[r2SCAN] Ti2TaAl3 [Cmmm]: density of states within about 0.2 eV of the Fermi level = 0.599 states/eV per atom
[optB88-vdW] TaPd5 [Cmmm], +1.6% equibiaxial strain in (010): density of states within about 0.2 eV of the Fermi level = 0.532 states/eV per atom
[r2SCAN] V2AlC MAX phase [P63/mmc], -1.5% biaxial strain in the (11-20) plane, other dimensions held: density of states within about 0.2 eV of the Fermi level = 0.520 states/eV per atom, energy relative to the unstrained cell = 7.964 meV/atom, mean in-plane stress, positive in tension = -7.395 GPa
[HISS] Nb3Co [Fm-3m]: density of states within about 0.2 eV of the Fermi level = 0.408 states/eV per atom, mean Fermi velocity = 3.736 10⁵ m/s
[r²SCAN+D3(BJ)] Rh2CdMg3 [Cmmm]: density of states within about 0.2 eV of the Fermi level = 0.399 states/eV per atom
[r2SCAN] In2Te [Cmcm], +1% biaxial strain in the (100) plane: density of states within about 0.2 eV of the Fermi level = 0.347 states/eV per atom, energy relative to the unstrained cell = 1.050 meV/atom, mean in-plane stress, positive in tension = 0.533 GPa
[TASK] MnPd2PtO6 [Cmmm]: density of states within about 0.2 eV of the Fermi level = 0.298 states/eV per atom, spin polarisation near the Fermi level = 8.42 %, largest spin moment on one atom = 4.456 μB
[SG4] NaAuZn2Sn [I4mm], using the SrAuZn2Sn cell parameters: density of states within about 0.2 eV of the Fermi level = 0.392 states/eV per atom
[OFR2] PdPt2Bi2 [R-3m], -2% equibiaxial strain in (0001): density of states within about 0.2 eV of the Fermi level = 0.426 states/eV per atom, energy relative to the unstrained cell = 8.615 meV/atom, mean in-plane stress, positive in tension = -3.226 GPa
[LDA] LuZr3In2 [P-3m1], using the HfZr3In2 cell parameters: density of states within about 0.2 eV of the Fermi level = 0.935 states/eV per atom
[mBEEF] Sn2S [P6_3/mmc]: density of states within about 0.2 eV of the Fermi level = 0.367 states/eV per atom
[LDA] CoB [P-6m2], on the lattice of RuB: density of states within about 0.2 eV of the Fermi level = 0.766 states/eV per atom, mean Fermi velocity = 2.504 10⁵ m/s, largest spin moment on one atom = 0.000 μB